Compound & Case & Theory & Remark & Result \\
\hline
substitutional N on an O site near the amorphous Al₂O₃/amorphous InGa₃Zn₂O₈ interface & 1.2 Å into the amorphous Al2O3 from interface 1, at a site bonded to 2 Al + 1 Ga & HISS & one site in one model; not converged with the cell's size; the same calculation in HSE06 missed its lab check & Et − Ev (+1/0), a-InGa₃Zn₂O₈ 2.26 eV \\
interstitial-type O defect near the boundary of non-crystalline HfO₂ on non-crystalline InGa₃Zn₂O₈ & 2.5 Å into the amorphous HfO2 from interface 1, bonded to 2 Hf + 1 O at charge +2, bonded to 3 Hf + 1 Zn at charge -2 & HISS & one site in one model; a metastable level in HSE06; includes a wider rearrangement of the stack; the defect moves or rebonds away from this site; the same calculation in HSE06 missed its lab check & Et − Ev (-1/-2), a-InGa₃Zn₂O₈ 2.47 eV \\